First-principles data

MnCmO3 (Pnma)
functional: r2SCAN+U
density of states effective mass for electrons: 1.5 m₀
300 K effective density of conduction-band states NC: 4.4e+19 cm⁻³
gap to the next-higher conduction band in the same spin channel: 0.87 eV
energy of the opposite-spin conduction band minimum above the CBM: 2.04 eV
effective hole mass: 2.7 m₀
hole DOS mass mdh: 2.9 m₀